First-principles data

crystal & space group & theory & electronic DOS in a window of about ±0.4 eV centered on the Fermi energy [states/eV per atom] \\
\hline
AgCu & R-3m & r2SCAN+rVV10 & 0.269 \\
CsNiAs & P-1, triclinic & DFT (PBEsol) & 0.594 \\